DFT results

ωB97X-D3(BJ) run on gaseous VCl3(NiPr2)⁻, triplet, anion of: trichloro(diisopropylamido)vanadium finished: energy of zero-point vibrations = 5.418 eV
ωB97X-D3(BJ) run on gaseous Hf(OMe)4(OMe2), name: (dimethyl ether)tetramethoxohafnium finished: energy of zero-point vibrations = 6.762 eV